First-principles data

Q: What does GGA-PBEsol give for a 2D form of BiSbSeTe2 (+1.5% biaxial strain in its plane) (remark: without LO-TO splitting)?
A: The highest-frequency Γ mode without LO–TO splitting is 172 cm⁻¹.

Q: What does DFT-LDA give for ordered Zr0.5Ti0.5N (P-6m2) (-1.5% biaxial strain in the (0001) plane)?
A: The lowest ω_opt(Γ) (< 0 if imaginary) is 229.9 cm⁻¹.

Q: What does GGA-PBEsol give for Zr2TaNb2N5 (R3m) (-2.25% biaxial strain in the (0001) plane)?
A: The volume per atom is 10.8 Å3/atom.

Task: estimate the GGA-PBEsol result for PdPtS2 (Pmm2).
Answer: volume per atom 18.3 Å3/atom

Task: estimate the r²SCAN result for LiAsCr4O8 (Imm2).
Answer: net spin moment 0.00 μ_B/atom

Task: estimate the GGA-PBEsol result for Cu2ZnSnO4 (P-3m1) (-2.4% biaxial strain in the (0001) plane).
Answer: calculated E_gap 0.00 eV

Q: What does DFT-LDA give for Hf2ZrTiO8 (P-42m) (-1% biaxial strain in the (001) plane)?
A: The calculated lowest direct bandgap is 3.413 eV.

Q: What does GGA-PBE give for NaLi2F3 (P2/m)?
A: The effective mass of electrons is 0.73 mₑ.

Task: estimate the optB88-vdW result for Cu2ZnCl6 (C2/m).
Answer: density of electronic states g(E) within roughly 0.2 eV on either side of the Fermi level 0.877 states/eV per atom, spin polarization near the Fermi level -91.60 % and largest single-site spin moment (m_max) 0.465 μB

Task: estimate the GGA-PBE result for LaLi6Sc (R-3m) (remark: without LO-TO splitting).
Answer: highest-frequency Γ mode without LO–TO splitting 345 cm⁻¹

Q: What does rev-vdW-DF2 give for TiSnTe4 (P3m1)?
A: The density of electronic states g(E) within roughly 0.2 eV on either side of the Fermi level is 0.595 states/eV per atom.

Q: What does PW91 give for La3Ta2N3O4 (I-4m2)?
A: The density of electronic states g(E) within roughly 0.4 eV on either side of the Fermi level is 0.271 states/eV per atom.